Calculated properties

| formula | symmetry | case | method | calculated minimum direct energy gap [eV] |
|---|---|---|---|---|
| (11-20)-oriented ordered In0.75Al0.25Sb surface | P3m1, No. 156 | film thickness 11.3 Å | HSE06 | 1.500 |